Computed values

When CaBiMgTaO6 (space group No. 4) is calculated with r2SCAN, the stabilisation energy of the self-trapped hole relative to the delocalised hole is 0.66 eV and the hole polaron level depth (ε_pol − E_VBM) is 1.53 eV.
We ran r2SCAN+rVV10 on C3H3O3N3 (space group No. 15) and found that its stabilisation energy of the self-trapped hole relative to the delocalised hole is 0.36 eV and its hole polaron level depth (ε_pol − E_VBM) is 0.93 eV.
We ran r2SCAN on Ca3CdO4 (space group No. 221) and found that its stabilisation energy of the self-trapped hole relative to the delocalised hole is 0.07 eV and its hole polaron level depth (ε_pol − E_VBM) is 0.45 eV.
We ran r2SCAN+rVV10 on SiAs2O5 (space group No. 57) and found that its stabilisation energy of the self-trapped hole relative to the delocalised hole is 0.22 eV and its hole polaron level depth (ε_pol − E_VBM) is 1.22 eV.
We ran r2SCAN on K17CuC18O18N18 (space group No. 5) and found that its stabilisation energy of the self-trapped hole relative to the delocalised hole is 1.71 eV and its hole polaron level depth (ε_pol − E_VBM) is 3.03 eV.
We ran r2SCAN+rVV10 on CsKIn2F6 (space group No. 7) and found that its stabilisation energy of the self-trapped hole relative to the delocalised hole is 1.58 eV and its hole polaron level depth (ε_pol − E_VBM) is 3.16 eV.
When BiInTeO6 (space group No. 163) is calculated with r2SCAN (remark: no self-trapped carrier was found), the stabilisation energy of the self-trapped hole relative to the delocalised hole is 0.00 eV.
When Be2GeO4 (space group No. 122) is calculated with r2SCAN, the stabilisation energy of the self-trapped hole relative to the delocalised hole is 0.77 eV and the hole polaron level depth (ε_pol − E_VBM) is 2.00 eV.
We ran r2SCAN on BeGaSiN3 (space group No. 33) and found that its stabilisation energy of the self-trapped hole relative to the delocalised hole is 0.26 eV and its hole polaron level depth (ε_pol − E_VBM) is 1.02 eV.
We ran r2SCAN on Ca4Al6O13 (space group I-43m) and found that its stabilisation energy of the self-trapped hole relative to the delocalised hole is 1.03 eV and its hole polaron level depth (ε_pol − E_VBM) is 2.13 eV.
When Sr2Ca3V3O13 (space group P-6) is calculated with r2SCAN+rVV10, the stabilisation energy of the self-trapped hole relative to the delocalised hole is 1.17 eV and the hole polaron level depth (ε_pol − E_VBM) is 2.18 eV.
When potassium pentafluorotellurate (space group No. 129) is calculated with r2SCAN+rVV10, the stabilisation energy of the self-trapped hole relative to the delocalised hole is 1.13 eV and the hole polaron level depth (ε_pol − E_VBM) is 3.99 eV.